First-principles data

tetragonal CaBe2N2 [I4/mcm, No. 140], (0 0 1) facet by r2SCAN (remark: may be polar) -> surface energy γ 2.1 J m-2
triclinic Ge2Te3 [P1, No. 1] by r2SCAN+D4 -> total magnetic moment per atom 0.0 μ_B/atom
monoclinic Cu2Ga2Te3Se [C2, No. 5] by HSE06 -> calculated minimum vertical gap between the valence and conduction bands 1.34 eV
tetragonal AgAlTe2 [I-42d, No. 122] by r2SCAN -> largest principal value of the r2SCAN BTE lattice thermal conductivity tensor at 300 K 1.66 W/(m·K)
tetragonal Cd2TeSe [P-4m2, No. 115] by r2SCAN+rVV10 -> D_calc 5.71 g/cm³, energy above the convex hull of competing phases 15 meV per atom, E_coh per atom 2.57 eV/atom
calcium-ferrite-type CaGa2O4 [Pnma] by r2SCAN0, of the electrons alone, at long wavelengths -> birefringence magnitude 0.034, refractive index n 1.898; vs experiment: CaGa2O4 (phase not stated): refractive index = 1.751 (at 589 nm, least principal value)
ZrI2 [R3m] by strained cells' levels (r2SCAN, without spin-orbit coupling) -> deformation potential constant for holes 0.7 eV
Mg2In2SeS4 [P-3m1], (0001) surface by r2SCAN+rVV10 -> surface energy γ 0.1 J m-2
cubic Zn3BeTe4 [P-43m, No. 215], (1 1 0) facet by r2SCAN -> surface energy γ 0.3 J m-2
orthorhombic Ca2BN [Pnma, No. 62] by r2SCAN -> E_form -0.8 eV/atom
orthorhombic CaPdIn4 [Cmcm, No. 63] by G0W0@r2SCAN -> hot-electron lifetime at 2 eV (G0W0) 14.1 fs, single-shot GW inelastic MFP of excited electrons at 2 eV 7.3 nm, single-shot GW inelastic MFP of excited electrons at 5 eV 0.9 nm, quasihole lifetime at 2 eV from one-shot GW 7.7 fs, G0W0 hole inelastic mean free path at 2 eV 4.1 nm
Ag2GaBSe4 [I-4], (102) surface by r2SCAN+rVV10 -> surface energy γ 0.5 J m-2